r2SCAN predicts that calcium peroxide (Pnnm, No. 58) has a volume of 12.4 Å³/atom. r²SCAN+D4 predicts that PtAg₂H₂ (Cmcm, No. 63) has a density of 11.37 g/cm³ and a states at Fermi level of 0.151 per eV per atom. r²SCAN+rVV10 gives Rb₂BrCl₅ (Pmc2₁, No. 26) a theoretical band gap of 2.72 eV. r²SCAN, with independent particles predicts that PrRe₄B₄ (P4₂/n, No. 86) has a film's extinction coefficient k at 193 nm of 2.24, a film's refractive index n at 193 nm of 2.06 and a thickness for an optical density of 3 at 193 nm of 47 nm. r2SCAN predicts that LiZn₃ (P6₃/mmc, No. 194) has a theoretical band gap of 0.00 eV. r²SCAN+rVV10 predicts that the (110) surface of Ti3Ru2OsP3 (Pnma) has a surface energy of 2.43 J/m2. r2SCAN gives HfCo₃B₂ (P6/mmm, No. 191) a theoretical band gap of 0.00 eV. r2SCAN gives ruthenium monoboride (P6₃/mmc, No. 194) a density of 9.22 g/cm³, an energy above competing phases of 172 meV/atom, a cohesive energy of 6.43 eV/atom and a states at Fermi level of 0.68 per eV per atom. r²SCAN+rVV10 gives rutile niobium dioxide (P4₂/mnm, No. 136) a density of 5.90 g/cm³, an energy above competing phases of 51 meV/atom, a cohesive energy of 6.92 eV/atom and a states at Fermi level of 0.48 per eV per atom. In the lab, NbO2 (P42/mnm) shows a density of 5.9 g/cm³ (rutile type). In the lab, NbO2 (tetragonal, I41/a) shows a cohesive energy of 6.9272 eV per atom (0 K). r2SCAN predicts that the (1 0 0) surface plane of CsBaBi (Pnma, No. 62) has a surface energy of 0.29 J/m2. TASK gives cassiterite (stannic oxide) a theoretical band gap of 2.66 eV. Experimentally, it has a band gap of 3.6 eV (n-type). r²SCAN+rVV10 predicts that CdZn₂I₆ (Pc, No. 7) has a shear modulus of 5 GPa and a Young's modulus of 12 GPa.